Formula	Symmetry	Method	Lowest zone-centre optic mode frequency (negative when imaginary) [1/cm]
Cd2HgS3	P63mc	PET-OMat-S (machine-learned potential)	20.09